According to PBE0-D3(BJ) on r2SCAN+rVV10 geometries, the reaction Si-O + H2S → Si-SH + H-O of one molecule with one Si-O bond in non-crystalline Si2N2O (at one 1.64 Å bond picked as typical, with the attacked Si bonded to 1 O and 3 N, and the leaving O to 2 Si at an angle of 114° to the bond) (remark: not checked against measurements; a learned potential made the glass; other bonds change too) has an energy of the molecule beside the bond before it reacts (relative to the free gas and the empty glass) of 1.15 eV.

At the r2SCAN on r2SCAN+rVV10 geometries level, the reaction Ge-Se + H2O → Ge-OH + H-Se of one molecule with one Ge-Se bond in non-crystalline GeSe2 (at one 2.4 Å bond picked as typical, with the attacked Ge bonded to 4 Se, and the leaving Se to 2 Ge at an angle of 101° to the bond) (remark: not checked against measurements; a learned potential made the glass) shows an energy of the molecule beside the bond before it reacts (relative to the free gas and the empty glass) of -0.23 eV.

At the r2SCAN on r2SCAN+rVV10 geometries level, the reaction Zn-O + H2S → Zn-SH + H-O of one molecule with one Zn-O bond in amorphous InGaZnO4 (at one 2 Å bond picked for a low transition state, with the attacked Zn bonded to 4 O, and the leaving O to 1 Ga, 2 Zn and 1 In at angles of 111°, 120° and 122° to the bond) (remark: not checked against measurements; a learned potential made the glass; other bonds change too; the search is unsure in glasses with a metal) shows an energy of the molecule beside the bond before it reacts (relative to the free gas and the empty glass) of 2.06 eV.

At the PBE0-D3(BJ) on r2SCAN+rVV10 geometries level, the reaction Sn-O + H2O → Sn-OH + H-O of one molecule with one Sn-O bond in amorphous SnO2 (at one 1.97 Å bond picked for a low product, with the attacked Sn bonded to 5 O, and the leaving O to 2 Sn at an angle of 142° to the bond) (remark: not checked against measurements; a learned potential made the glass; other bonds change too; the search is unsure in glasses with a metal) shows an energy of the molecule beside the bond before it reacts (relative to the free gas and the empty glass) of -0.83 eV.

At the r2SCAN on r2SCAN+rVV10 geometries level, the reaction Si-CH3 + HBr → Si-Br + CH4 of one molecule with one Si-CH3 bond in hydrogenated amorphous silicon carbide (a-SiC:H, 42 at.% H, Si40C44H60 cell) (at one 1.89 Å bond picked as typical, with the attacked Si bonded to 3 C and 1 Si, and the leaving C to 3 H and 1 Si at angles of 107°, 107° and 119° to the bond) (remark: not checked against measurements; the glass is a bond-switching model) shows an energy of the molecule beside the bond before it reacts (relative to the free gas and the empty glass) of -0.23 eV.

According to r2SCAN on r2SCAN+rVV10 geometries, the reaction Si-O + NH3 → Si-NH2 + H-O of one molecule with one Si-O bond in non-crystalline Zn2SiO4 (at one 1.61 Å bond picked as typical, with the attacked Si bonded to 4 O, and the leaving O to 1 Si and 2 Zn at angles of 108° and 143° to the bond) (remark: not checked against measurements; a learned potential made the glass; other bonds change too; the search is unsure in glasses with a metal) has an energy of the molecule beside the bond before it reacts (relative to the free gas and the empty glass) of 0.44 eV.

According to r2SCAN on r2SCAN+rVV10 geometries, the reaction W-O + H2O → W-OH + H-O of one molecule with one W-O bond in amorphous WO3 (at one 1.76 Å bond picked for a low transition state, with the attacked W bonded to 5 O, and the leaving O to 2 W at an angle of 126° to the bond) (remark: not checked against measurements; a learned potential made the glass; other bonds change too; its cells are open ones, with large voids; the search is unsure in glasses with a metal) has an energy of the molecule beside the bond before it reacts (relative to the free gas and the empty glass) of -0.63 eV.

According to PBE0-D3(BJ) on r2SCAN+rVV10 geometries, the reaction Si-O + HCl → Si-Cl + H-O of one molecule with one Si-O bond in SiO2 (amorphous, low density) (at one 1.62 Å bond picked as typical, with the attacked Si bonded to 4 O, and the leaving O to 2 Si at an angle of 129° to the bond) (remark: not checked against measurements; the glass is a bond-switching model) has an energy of the molecule beside the bond before it reacts (relative to the free gas and the empty glass) of -0.27 eV.

According to PBE0-D3(BJ) on r2SCAN+rVV10 geometries, the reaction Na-O + NH3 → Na-NH2 + H-O of one molecule with one Na-O bond in non-crystalline Na2Si2O5 (at one 2.27 Å bond picked for a low transition state, with the attacked Na bonded to 4 O, and the leaving O to 1 Si and 3 Na at angles of 88°, 120° and 139° to the bond) (remark: not checked against measurements; a learned potential made the glass; other bonds change too; the search is unsure in glasses with a metal; includes a lasting rearrangement of the glass) has an energy of the molecule beside the bond before it reacts (relative to the free gas and the empty glass) of -0.84 eV.

According to r2SCAN on r2SCAN+rVV10 geometries, the reaction Al-O + NH3 → Al-NH2 + H-O of one molecule with one Al-O bond in non-crystalline Al3O3N (at one 1.77 Å bond picked as typical, with the attacked Al bonded to 3 O and 1 N, and the leaving O to 3 Al at angles of 112° and 114° to the bond) (remark: not checked against measurements; a learned potential made the glass; other bonds change too; the search is unsure in glasses with a metal) has an energy of the molecule beside the bond before it reacts (relative to the free gas and the empty glass) of 1.04 eV.

According to rev-vdW-DF2 on r2SCAN+rVV10 geometries, the reaction B-O + H2S → B-SH + H-O of one molecule with one B-O bond in Si28B6P4O75 glass (a borophosphosilicate with Si, B and P in the atomic proportions 14:3:2) (at one 1.38 Å bond picked as typical, with the attacked B bonded to 3 O, and the leaving O to 1 B and 1 P at an angle of 142° to the bond) (remark: not checked against measurements; the glass is a bond-switching model) has an energy of the molecule beside the bond before it reacts (relative to the free gas and the empty glass) of -0.07 eV.

According to rev-vdW-DF2 on r2SCAN+rVV10 geometries, the reaction Si-C + HCl → Si-Cl + H-C of one molecule with one Si-C bond in non-crystalline SiCN hydrogenated to 21 at.% H (cell formula Si46N32C26H28) (at one 1.96 Å bond picked for a low transition state and as typical, with the attacked Si bonded to 2 N and 2 C, and the leaving C to 1 H and 3 Si at angles of 106°, 114° and 120° to the bond) (remark: not checked against measurements; the glass is a bond-switching model; this glass's gap and easiest reactions may be those of defects) has an energy of the molecule beside the bond before it reacts (relative to the free gas and the empty glass) of -0.57 eV.

According to rev-vdW-DF2 on r2SCAN+rVV10 geometries, the reaction Si-O + H2 → Si-H + H-O of one molecule with one Si-O bond in non-crystalline ZrSiO4 (at one 1.67 Å bond picked for a low product, with the attacked Si bonded to 4 O, and the leaving O to 1 Si and 2 Zr at angles of 98° and 105° to the bond) (remark: not checked against measurements; a learned potential made the glass; the search is unsure in glasses with a metal) has an energy of the molecule beside the bond before it reacts (relative to the free gas and the empty glass) of -0.04 eV.

At the PBE0-D3(BJ) on r2SCAN+rVV10 geometries level, the reaction Hf-O + HBr → Hf-Br + H-O of one molecule with one Hf-O bond in non-crystalline Hf2Si2O5N2 (at one 2.02 Å bond picked for a low transition state, with the attacked Hf bonded to 3 O and 2 N, and the leaving O to 1 Si and 1 Hf at an angle of 104° to the bond) (remark: not checked against measurements; a learned potential made the glass; the search is unsure in glasses with a metal) shows an energy of the molecule beside the bond before it reacts (relative to the free gas and the empty glass) of 0.34 eV.

At the PBE0-D3(BJ) on r2SCAN+rVV10 geometries level, the reaction Ge-S + HBr → Ge-Br + H-S of one molecule with one Ge-S bond in non-crystalline GeS2 (at one 2.21 Å bond picked for a low transition state, with the attacked Ge bonded to 4 S, and the leaving S to 2 Ge at an angle of 99° to the bond) (remark: not checked against measurements; a learned potential made the glass) shows an energy of the molecule beside the bond before it reacts (relative to the free gas and the empty glass) of -0.51 eV.

At the r2SCAN+rVV10 level, the reaction Si-O + HBr → Si-Br + H-O of one molecule with one Si-O bond in fluorosilicate glass (SiOF) with 7% F (modelled as Si36F8O68) (at one 1.62 Å bond picked as typical, with the attacked Si bonded to 4 O, and the leaving O to 2 Si at an angle of 150° to the bond) (remark: not checked against measurements; the glass is a bond-switching model) shows an energy of the molecule beside the bond before it reacts (relative to the free gas and the empty glass) of -0.14 eV.

According to PBE0-D3(BJ) on r2SCAN+rVV10 geometries, the reaction Zr-O + H2 → Zr-H + H-O of one molecule with one Zr-O bond in non-crystalline Zr2Al2O7 (at one 2.23 Å bond picked for a low transition state, with the attacked Zr bonded to 7 O, and the leaving O to 3 Zr at angles of 87° and 146° to the bond) (remark: not checked against measurements; a learned potential made the glass; other bonds change too; the search is unsure in glasses with a metal) has an energy of the molecule beside the bond before it reacts (relative to the free gas and the empty glass) of 0.53 eV.

According to rev-vdW-DF2 on r2SCAN+rVV10 geometries, the reaction Si-O + H2 → Si-H + H-O of one molecule with one Si-O bond in a-SiOₓ (x = 1.75, Si40O70 model) (at one 1.61 Å bond picked as typical, with the attacked Si bonded to 4 O, and the leaving O to 2 Si at an angle of 123° to the bond) (remark: not checked against measurements; the glass is a bond-switching model) has an energy of the molecule beside the bond before it reacts (relative to the free gas and the empty glass) of -0.10 eV.

According to rev-vdW-DF2 on r2SCAN+rVV10 geometries, the reaction Si-O + HCl → Si-Cl + H-O of one molecule with one Si-O bond in a-SiOₓ (x = 1.5, Si44O66 model) (at one 1.63 Å bond picked as typical, with the attacked Si bonded to 3 O and 1 Si, and the leaving O to 2 Si at an angle of 146° to the bond) (remark: not checked against measurements; the glass is a bond-switching model) has an energy of the molecule beside the bond before it reacts (relative to the free gas and the empty glass) of 0.27 eV.

According to rev-vdW-DF2 on r2SCAN+rVV10 geometries, the reaction La-O + NH3 → La-NH2 + H-O of one molecule with one La-O bond in amorphous La2Hf2O7 (at one 2.55 Å bond picked as typical, with the attacked La bonded to 8 O, and the leaving O to 1 Hf and 3 La at angles of 101°, 111° and 115° to the bond) (remark: not checked against measurements; a learned potential made the glass; other bonds change too; the search is unsure in glasses with a metal; includes a lasting rearrangement of the glass) has an energy of the molecule beside the bond before it reacts (relative to the free gas and the empty glass) of 1.63 eV.

At the rev-vdW-DF2 on r2SCAN+rVV10 geometries level, the reaction Si-O + H2S → Si-SH + H-O of one molecule with one Si-O bond in non-crystalline SiOCN with 11 atom % H (represented by Si40O40N18C10H14) (at one 1.61 Å bond picked as typical, with the attacked Si bonded to 2 O, 1 N and 1 C, and the leaving O to 2 Si at an angle of 152° to the bond) (remark: not checked against measurements; the glass is a bond-switching model) shows an energy of the molecule beside the bond before it reacts (relative to the free gas and the empty glass) of 0.52 eV.

At the rev-vdW-DF2 on r2SCAN+rVV10 geometries level, the reaction Ti-O + H2 → Ti-H + H-O of one molecule with one Ti-O bond in non-crystalline SrTiO3 (at one 1.98 Å bond picked for a low transition state, with the attacked Ti bonded to 5 O, and the leaving O to 3 Ti and 1 Sr at angles of 96°, 107° and 156° to the bond) (remark: not checked against measurements; a learned potential made the glass; other bonds change too; the search is unsure in glasses with a metal) shows an energy of the molecule beside the bond before it reacts (relative to the free gas and the empty glass) of 0.38 eV.

At the rev-vdW-DF2 on r2SCAN+rVV10 geometries level, the reaction Ge-Ge + HF → Ge-F + H-Ge of one molecule with one Ge-Ge bond in non-crystalline GeSe (at one 2.53 Å bond picked as typical, with the attacked Ge bonded to 2 Se and 2 Ge, and the leaving Ge to 2 Se and 2 Ge at angles of 95°, 108° and 139° to the bond) (remark: not checked against measurements; a learned potential made the glass) shows an energy of the molecule beside the bond before it reacts (relative to the free gas and the empty glass) of -0.20 eV.

According to PBE0-D3(BJ) on r2SCAN+rVV10 geometries, the reaction Ta-O + H2S → Ta-SH + H-O of one molecule with one Ta-O bond in non-crystalline Ta2O5 (at one 2.02 Å bond picked as typical, with the attacked Ta bonded to 6 O, and the leaving O to 2 Ta at an angle of 167° to the bond) (remark: not checked against measurements; a learned potential made the glass; other bonds change too; the search is unsure in glasses with a metal) has an energy of the molecule beside the bond before it reacts (relative to the free gas and the empty glass) of 0.88 eV.